First-principles data

Within r2SCAN, the P_O defect in wurtzite beryllia (neutral, 1 unpaired electron) is found to have a P self-force constant along the softest principal axis of 18.0 eV/Å², an intermediate principal value of the onsite force-constant tensor Φii of the phosphorus atom of 23.1 eV/Å² and an on-site force constant of P along the stiffest direction of 27.0 eV/Å².